Computed values

The C-Bi pair (C_i–Bi_Si) in elemental silicon (defect charge +1, Cs point symmetry) was studied in PBEsol at r²SCAN's lattice, where its ⟨d(C–Si)⟩ (defect C, 2 neighbors, 64-site cell, 1 k-point) equals 1.761 Å.